Calculated properties

tetragonal strontium rhodium copper silicide (SrRhCuSi2) (I-4m2) by r2SCAN => 4d-projected electron count per Rh site in the occupied bands 8.5, barycentre of the filled part of the Rh 4d band referenced to the Fermi energy -2.97 eV, 3d-projected electron count per Cu site in the occupied bands 9.7, barycentre of the filled part of the Cu 3d band referenced to the Fermi energy -3.67 eV, 3p-projected electron count per Si site in the occupied bands 3.2, barycentre of the filled part of the Si 3p band referenced to the Fermi energy -3.19 eV
hexagonal lutetium zinc arsenide (LuZn3As3) (P63/mmc) by r²SCAN shifted to the HSE06 gap => index of refraction at 589 nm for light polarized perpendicular to the c-axis 4.48, refractive index at 589 nm for light polarized along c 4.40
chalcopyrite SnBeP2 by r²SCAN shifted to the HSE06 gap => index of refraction at 589 nm for light polarized perpendicular to the c-axis 3.50, refractive index at 589 nm for light polarized along c 3.32
AgAlSiSe4 (I-4) by r²SCAN+rVV10 => NN Si–Se separation 2.29 Å, NN Al–Se separation 2.41 Å, NN Ag–Se separation 2.64 Å